C6H9N3O2 (P21) / r²SCAN+rVV10 / average Bader charge of C 0.66 e / average Bader charge of H 0.27 e / average Bader charge of O -1.29 e / average Bader charge of N -1.28 e
NbVO4 (C2/m) / HSE06 hybrid DFT / theoretical minimum direct band gap 2.89 eV
CrRh6Ga5 (Cmmm) / r2SCAN meta-GGA / Cr-3d N(E_F) per eV per Cr atom 1.41 / Rh-4d N(E_F) per eV per Rh atom 0.44 / Ga-4s N(E_F) per eV per Ga atom 0.013 / Ga-4p N(E_F) per eV per Ga atom 0.096
SiSe2 (P-4m2) / r²SCAN with spin–orbit coupling / magnitude of the valence-band spin splitting 0.00 meV / spin-splitting parameter α of the valence band 0.09 eV Å / conduction-band spin splitting 0.00 meV
NiAu2Zn (Fm-3m) / r2SCAN meta-GGA / average Bader charge of Ni 0.29 e / average Bader charge of Au -0.48 e / average Bader charge of Zn 0.68 e
BaRh3B2 (P6/mmm) / r2SCAN meta-GGA / Ba-5d N(E_F) per eV per Ba atom 0.18 / Rh-4d N(E_F) per eV per Rh atom 0.29 / B-2p N(E_F) per eV per B atom 0.23
KNa2CuF6 (P21/c) / r2SCAN meta-GGA / average volume per atom 13.7 A^3/atom
Sr3Ga2Ge3 (Cmcm) / r2SCAN meta-GGA / gallium 4s occupation number per atom 1.2 / centroid of the occupied Ga 4s PDOS (E_F = 0) -6.92 eV / gallium 4p occupation number per atom 2.3 / centroid of the occupied Ga 4p PDOS (E_F = 0) -3.74 eV / germanium 4s occupation number per atom 1.5 / centroid of the occupied Ge 4s PDOS (E_F = 0) -8.25 eV
Hf3Al3N (Fd-3m) / r2SCAN meta-GGA / average volume per atom 15.9 A^3/atom
FeI2F2 (Cmmm) / r²SCAN+U+rVV10 / average volume per atom 22.1 A^3/atom
Ti2(PO4)2(SO4) (Cc) / HSE06 hybrid DFT / theoretical band gap E_g 4.38 eV
SnTaTe2 (P-6m2) / r²SCAN+rVV10 / mean ε2 over 800–2500 nm (interband only, no Drude term) 15
Cu2HgSiTe2Se2 (C2) / r²SCAN+rVV10 / electric field gradient V_zz at Cu -1.21 ×10²¹ V/m² / EFG asymmetry parameter η at the Cu site 0.31 / magnitude of the Cu quadrupole coupling constant 6.44 MHz / highest-frequency Cu NQR line 3.27 MHz / electric field gradient V_zz at Si -0.36 ×10²¹ V/m² / EFG asymmetry parameter η at the Si site 0.21
CsTl2SbCl6 (R3) / r²SCAN+rVV10 / electric field gradient V_zz at Cs 7.23 ×10²¹ V/m² / EFG asymmetry parameter η at the Cs site 0.00 / magnitude of the Cs quadrupole coupling constant 0.600 MHz / highest-frequency Cs NQR line 0.128 MHz / electric field gradient V_zz at Sb -5.66 ×10²¹ V/m² / EFG asymmetry parameter η at the Sb site 0.00
Cr5P3 (P63/mcm) / r2SCAN meta-GGA / d ln μ/d ln V of the magnetic moment μ 3.34 / K 115 GPa
Rb2USnS4 (P2/m) / HSE06 hybrid DFT / theoretical minimum direct band gap 2.06 eV